Computed values

## α-Al2O3 in R-3c, Mg on Al's site next to Zr on Al's site, charge +1, spin 1/2, about C1 symmetry
DD-PBE0 on HSE06 geometries results
combined contribution of all aluminum atoms to the net spin magnetisation: -0.02 electrons
combined contribution of all magnesium atoms to the net spin magnetisation: 0.01 electrons
combined contribution of all oxygen atoms to the net spin magnetisation: 1.02 electrons
combined contribution of all zirconium atoms to the net spin magnetisation: 0.00 electrons